Computed values

CoSi$_{15}$(CN$_2$)$_8$N$_{16}$ in P1
functional: HSE
calculated energy gap: 1.5 eV

Cu$_8$Mn$_7$PdO$_{16}$ in P-1
functional: r²SCAN+U
bulk modulus K: 129 GPa

Li$_6$MgGa$_2$ in R-3m
functional: r²SCAN+rVV10
calculated density: 2.32 g/cm³
decomposition energy (negative if stable): 27 meV atom⁻¹
cohesive energy (E$_{coh}$): 2.15 eV atom⁻¹
N(E$_F$): 0.27 per eV per atom

(20-23)-oriented CrAs surface in P6$_3$/mmc
functional: r²SCAN
surface energy σ: 1.3 J m⁻²